DFT results

monoclinic La3PSe2 (#15) was studied in r2SCAN+rVV10, where its perceptual lightness L* equals 46, its a* equals -12, its CIELAB yellow-blue coordinate b* equals -13 and its CIE 1976 a,b chroma equals 18. hexagonal MgNi6Si4 (#187) was studied in DFT-r2SCAN, where its perceptual lightness L* equals 76, its a* equals -5, its CIELAB yellow-blue coordinate b* equals -1 and its CIE 1976 a,b chroma equals 5. Within DFT-r2SCAN, Rh3CuZn4 (I4/mmm) is found to have a perceptual lightness L* of 80, an a* of -1, a CIELAB yellow-blue coordinate b* of 6 and a CIE 1976 a,b chroma of 6. rhombohedral CGaNb2 (#160) was studied in DFT-r2SCAN, where its perceptual lightness L* equals 76, its a* equals 0.00, its CIELAB yellow-blue coordinate b* equals 3 and its CIE 1976 a,b chroma equals 3.